{"formula": "Fe12Pt3Pd", "sg": "I4/mmm", "case": "v_Pt^{×} (site 2 of 2), 32 atoms per supercell, pure elements as reference", "xc": "r2SCAN", "remark": "doubtful: it includes the strain energy of another functional's geometry", "E_form [eV]": 2.64}
{"formula": "BiSb3Te6", "sg": "Cm", "case": "neutral Sb vacancy (site 2 of 3), 30-atom cell, from the pure elements", "xc": "PBE+D3(BJ)", "E_form [eV]": 1.71}
{"formula": "rutile HfO2", "sg": "P42/mnm", "case": "v_Hf^{×}, O-rich limit, 24-atom supercell", "xc": "LDA", "E_form [eV]": 6.75}
{"formula": "MgZnO2", "sg": "P-4m2", "case": "H_i^{×}, 32 atoms per supercell, pure elements as reference", "xc": "LDA", "remark": "doubtful", "E_form [eV]": 1.50}
{"formula": "InAl4Sb5", "sg": "Cm", "case": "v_Al^{×} (site 1 of 4), 30 atoms per supercell, pure elements as reference", "xc": "revTPSS", "remark": "doubtful: it includes the strain energy of another functional's geometry", "E_form [eV]": 2.46}
{"formula": "Co4NiSi10", "sg": "P-1", "case": "Si_i^{×}, 30 atoms per supercell, pure elements as reference", "xc": "r2SCAN", "remark": "doubtful: it includes the strain energy of another functional's geometry", "E_form [eV]": 2.41}
{"formula": "Ge5Si", "sg": "Cm", "case": "Ge_i^{×}, 30-atom supercell at +1% equibiaxial strain parallel to (001), Si-rich growth conditions", "xc": "PBE", "remark": "doubtful: it includes the strain energy of another functional's geometry", "E_form [eV]": 3.67}
{"formula": "SiGe2N4", "sg": "P21/m", "case": "v_Si^{×}, 28 atoms per supercell, pure elements as reference", "xc": "PBEsol", "E_form [eV]": 11.81}
{"formula": "full-Heusler NbFe2Al", "sg": "Fm-3m", "case": "v_Nb^{×}, 32 atoms per supercell, pure elements as reference", "xc": "PBE", "E_form [eV]": 4.47}
{"formula": "Ru5Pt", "sg": "P-6m2", "case": "v_Ru^{×} (site 3 of 3), 24-atom supercell at +1.5% equibiaxial strain parallel to (0001), Ru-rich growth conditions", "xc": "r²SCAN+SOC", "remark": "doubtful: it includes the strain energy of another functional's geometry", "E_form [eV]": 3.32}
{"formula": "MgCdS2", "sg": "P3m1", "case": "Cd_Mg^{×}, 36 atoms per supercell, pure elements as reference", "xc": "r2SCAN", "E_form [eV]": 1.71}
{"formula": "FeB-type TiSi", "sg": "Pnma", "case": "neutral Ti vacancy, 32-atom cell, Si-rich", "xc": "r2SCAN", "E_form [eV]": 1.86}
{"formula": "In3P2As", "sg": "Imm2", "case": "As_P^{×}, 30 atoms per supercell, pure elements as reference", "xc": "SevenNet-0 (machine-learned potential)", "E_form [eV]": -0.01}
{"formula": "Na2Te", "sg": "Fm-3m", "case": "neutral Li interstitial, 24-atom cell, Te-rich", "xc": "PBE+D3", "remark": "doubtful: it includes the strain energy of another functional's geometry", "E_form [eV]": 0.76}
{"formula": "tetragonal ZrOS", "sg": "P4/nmm", "case": "Li_i^{×}, 24 atoms per supercell, pure elements as reference", "xc": "SevenNet-l3i5 (machine-learned potential)", "E_form [eV]": 1.01}
{"formula": "Mo3B2", "sg": "P4/mbm", "case": "B_i^{×}, B-rich limit, 30-atom supercell", "xc": "r2SCAN", "E_form [eV]": 3.04}
{"formula": "kyanite (Al2SiO5)", "sg": "P-1", "case": "v_Si^{×} (site 1 of 2), 32 atoms per supercell, pure elements as reference", "xc": "r2SCAN", "E_form [eV]": 14.93}
{"formula": "β-HfNCl", "case": "v_Cl^{×}, 24 atoms per supercell, pure elements as reference", "xc": "PBE+D3(BJ)", "E_form [eV]": 4.07}
{"formula": "Na2CO3", "sg": "P-1", "case": "neutral O vacancy (site 1 of 2), 36-atom cell, from the pure elements", "xc": "r²SCAN+D3(BJ)", "remark": "doubtful: it includes the strain energy of another functional's geometry", "E_form [eV]": 4.93}
{"formula": "LiCuIn2Te4", "sg": "I-4", "case": "neutral Li vacancy, under +2% of biaxial strain in the (001) plane, 32-atom cell, from the pure elements", "xc": "PBE+D4", "remark": "doubtful: it includes the strain energy of another functional's geometry", "E_form [eV]": 1.93}
{"formula": "WO3", "sg": "Pm-3m", "case": "neutral H interstitial, 32-atom cell, W-rich", "xc": "PBEsol", "E_form [eV]": 2.37}
{"formula": "LaIrSi3", "sg": "I4mm", "case": "v_Si^{×} (5-fold site), 45 atoms per supercell, pure elements as reference", "xc": "optB86b-vdW", "remark": "doubtful: it includes the strain energy of another functional's geometry", "E_form [eV]": 2.15}
{"formula": "TaNbCN", "sg": "P3m1", "case": "v_Nb^{×}, 36 atoms per supercell, pure elements as reference", "xc": "PET-OMat-S (machine-learned potential)", "E_form [eV]": 2.59}
{"formula": "C14 ZrAl2", "case": "v_Zr^{×}, Al-rich limit, 36-atom supercell", "xc": "LDA", "remark": "doubtful: it includes the strain energy of another functional's geometry", "E_form [eV]": 1.61}
{"formula": "LiScCoH5", "sg": "P4/nmm", "case": "v_H^{×} (3-fold site), 32 atoms per supercell, pure elements as reference", "xc": "revPBE", "remark": "doubtful: it includes the strain energy of another functional's geometry", "E_form [eV]": 0.69}
{"formula": "fluorite CdF2", "sg": "Fm-3m", "case": "v_Cd^{×}, F-rich limit, 24-atom supercell", "xc": "SevenNet-0 (machine-learned potential)", "E_form [eV]": 0.56}
{"formula": "Ga4TeSe3", "sg": "P3m1", "case": "v_Ga^{×} (site 4 of 4), 32 atoms per supercell, pure elements as reference", "xc": "rVV10", "E_form [eV]": 2.24}
{"formula": "As2Sb2SeTe5", "sg": "Cm", "case": "v_As^{×} (next to 6 Te), 30 atoms per supercell, pure elements as reference", "xc": "LDA", "E_form [eV]": 1.16}
{"formula": "InGa2Al3N6", "sg": "Cm", "case": "v_Al^{×} (site 2 of 3), 24 atoms per supercell, pure elements as reference", "xc": "PBE", "E_form [eV]": 8.78}
{"formula": "hexagonal graphite (C)", "case": "v_C^{×} (site 2 of 2), 48 atoms per supercell, pure elements as reference", "xc": "r²SCAN+rVV10", "remark": "doubtful: it includes the strain energy of another functional's geometry", "E_form [eV]": 8.31}
{"formula": "HfPtSi", "sg": "Pnma", "case": "v_Pt^{×}, 24 atoms per supercell, pure elements as reference", "xc": "PBE", "E_form [eV]": 2.91}
{"formula": "marcasite-type FeP2", "case": "P_Fe^{×}, P-rich limit, 24-atom supercell", "xc": "PBE", "E_form [eV]": 2.26}